r²SCAN+rVV10 predicts that Li2B2Se5 (space group C2/c) has a shear modulus of 33 GPa and an elastic modulus of 82 GPa. DFT-r2SCAN predicts that CaNi4C (space group P6/mmm) has a shear modulus of 61 GPa and an elastic modulus of 162 GPa. DFT-r2SCAN predicts that Cr3Al (space group P4/mmm) has a shear modulus of 118 GPa and an elastic modulus of 267 GPa. r²SCAN+rVV10 gives In4GeAs2S (space group I-4) a shear modulus of 26 GPa and an elastic modulus of 68 GPa. r²SCAN+rVV10 predicts that ordered Bi2Te2.5Se0.5 (space group C2/m) has a shear modulus of 18 GPa and an elastic modulus of 45 GPa. DFT-PBEsol gives LaNi2In2 (space group C2/m) a shear modulus of 30 GPa and an elastic modulus of 81 GPa. DFT-PBEsol predicts that Lu2NiIn2Sn4 (space group Cmmm) has a shear modulus of 40 GPa and an elastic modulus of 102 GPa. DFT-r2SCAN gives Li2Nb4O11 (space group C2/c) a shear modulus of 52 GPa and an elastic modulus of 141 GPa. DFT-PBEsol predicts that TaFeGe (space group Pnma) has a shear modulus of 101 GPa and an elastic modulus of 264 GPa. DFT-r2SCAN predicts that Ti3Cu4Al2 (space group Cmcm) has a shear modulus of 79 GPa and an elastic modulus of 199 GPa. DFT-r2SCAN predicts that YHf4N6 (space group Cmcm) has a shear modulus of 140 GPa and an elastic modulus of 349 GPa. DFT-r2SCAN predicts that natisite-type Na2TiGeO5 has a shear modulus of 48 GPa and an elastic modulus of 124 GPa.